Computed values

- Ba6Hf3ZrO14 (space group Amm2): PBEsol mean electron effective mass 0.51 m_e
- HfNiGe2 (space group P4/nmm): r2SCAN formation energy -0.51 eV/atom
- CaScCu2Ge2 (calcium scandium copper germanide) (space group P-3m1, trigonal), (11-20) slab, 6.3 Å slab: HSE03 density of states within about 0.2 eV of the Fermi level 0.555 states/eV per atom
- ScBiFe2O6 (scandium bismuth iron oxide) (space group Amm2, orthorhombic), neutral O vacancy defect (next to 2 Fe and 1 Sc), calculated in a cell of 30 atoms: PBEsol+DMFT (remark: not the ground state) largest lasting moment of a d shell in the paramagnet 4.681 μB, largest instantaneous moment of a d shell 4.711 μB
- As3 Cd6 P9 Si5 Sn1 (space group P1, triclinic), closely spaced dopants: r2SCAN interaction energy of the pair (negative for attraction) 0.034 eV
- AuInBi (space group P63mc), (11-20) surface, 4.5 Å film: PBEsol mean distance to the nearest neighbour 2.711 Å, distance between the film's outermost nuclei 2.777 Å, shortest distance between two atoms 2.687 Å
- CdZn3Sn2O8 (space group R-3m), neutral O vacancy (next to 1 Sn and 3 Zn), 28-atom cell, from the pure elements: SevenNet-l3i5 (machine-learned potential) formation energy 2.70 eV
- ordered BaSn0.5Ge0.5 (space group Amm2, orthorhombic): MACE-MPA-0 (machine-learned potential) (remark: without LO-TO splitting) highest zone-center phonon frequency 143 cm-1
- intermetallic BaSrPt(11-20) (space group P3m1, trigonal), 6.6 Å slab: r2SCAN+D3(BJ) work function 2.51 eV
- MnPtSe4 (manganese platinum selenide) (space group P2/m, monoclinic): r2SCAN (remark: doubtful: it includes the strain energy of another functional's geometry) formation energy -0.54 eV/atom
- mercury(10-10) (space group P63/mmc, hexagonal), 11.0 Å slab: HISS calculated band gap 0.00 eV; vs experiment: bulk Hg (solid): band gap 0 eV (a metal, no gap)
- intermetallic Ru6Pt(0001) (space group R-3m, rhombohedral), 15.4 Å slab: PBEsol calculated band gap 0.00 eV
- intermetallic Zr10Ti2PdIn3 (space group P4mm, tetragonal), dopant pair: middle: PBEsol density of states within about 0.4 eV of the Fermi level 1.103 states/eV per atom, interaction energy of the pair (negative for attraction) -0.239 eV
- Cu2ZnO3 (copper zinc oxide) (space group Pmmn, orthorhombic), (100) slab, 3.9 Å slab: r2SCAN electron affinity 5.29 eV
- ZrPd14Sn (space group P4/mmm), neutral O interstitial, 32-atom cell: r2SCAN density of states within about 0.4 eV of the Fermi level 0.874 states/eV per atom
- CuIn2Sb2 (copper indium antimonide) (space group P21/c, monoclinic), (001) slab, 5.6 Å slab: r2SCAN work function 4.04 eV
- magnesium nitride (space group Ia-3, cubic), Fe replacing Mg, on 1 of 24 sublattice sites: r2SCAN net spin moment of the cell 4 μB, largest spin moment on one atom 3.169 μB
- Sr4Fe4O11 (space group Cmmm), S substituting for O (site 1 of 3), 1 in 22: r2SCAN (remark: not the ground state) density of states within about 0.4 eV of the Fermi level 0.137 states/eV per atom, spin polarisation near the Fermi level -46.10 %, net spin moment of the cell 33.69 μB, largest spin moment on one atom 3.898 μB
- BaSr2CrF8 (barium strontium chromium fluoride) (space group P-1, triclinic): MS1 net magnetic moment 0.33 μB/atom
- SnGe (space group P63mc), (10-10) surface, 3.7 Å film, hydrogen-capped: LDA (remark: doubtful: it includes the strain energy of another functional's geometry) surface energy relative to the bulk and H2 molecules 0.303 J/m²
- CsK23Ga24H24 (cesium potassium gallium hydride) (space group Cm, monoclinic): HISS (remark: doubtful) calculated widest gap near the Fermi level 0.219 eV, calculated gap between filled and empty levels 0.219 eV
- SrHfV2O8 (strontium hafnium vanadium oxide) (space group P-1, triclinic), neutral O vacancy defect (site 2 of 3), calculated in a cell of 36 atoms: PBEsol (remark: doubtful: two programs disagree under PBEsol) net spin moment of the cell 2 μB, largest spin moment on one atom 1.120 μB
- intermetallic Ti2VSn(110) (space group P4/mmm, tetragonal), 7.0 Å slab: PBEsol mean distance to the nearest neighbour 2.669 Å, distance between the film's outermost nuclei 5.388 Å, shortest distance between two atoms 2.559 Å
- Sc3CF3 (space group R-3): rVV10 formation energy -2.58 eV/atom
- intermetallic ZrNb4Mn5 (space group P4/mmm, tetragonal): PET-OMat-S (machine-learned potential) volume 14.8 Å³/atom
- LaYNi2Ge4 (lanthanum yttrium nickel germanide) (space group Amm2, orthorhombic), (110) slab, 4.4 Å slab: PBEsol work function 3.83 eV
- intermetallic CoAu5InSn (space group Pm, monoclinic): PET-OMat-S (machine-learned potential) (remark: doubtful: the cell and its end members may not have kept one structure) energy of mixing from CoAu5In2 and CoAu5Sn2 in the Pm structure 9.845 meV/atom
- intermetallic NbPt2(100) (space group Immm, orthorhombic), 4.2 Å slab: HSE06 (remark: doubtful: it includes the strain energy of another functional's geometry) surface energy 2.50 J/m2
- C1 Se3 Tl2 (space group C2/c, monoclinic): r2SCAN (remark: doubtful) mean electron effective mass 1.28 m_e
- MgAuF5 (magnesium gold fluoride) (space group P-1, triclinic), neutral Mg self-interstitial, 28-atom simulation cell, with respect to the elemental phases: HSE06 (remark: doubtful: it includes the strain energy of another functional's geometry) formation energy -5.28 eV
- intermetallic PdAg3 (space group P63/mmc, hexagonal), neutral Pd antisite on the Ag site, supercell size: 24 atoms, chemical potential limit: Pd-rich: LDA (remark: doubtful: it includes the strain energy of another functional's geometry) formation energy 0.21 eV
- ordered Cs0.5Na0.5CdSb(11-20) (space group P-3m1, trigonal), 7.3 Å slab: LDA work function 3.78 eV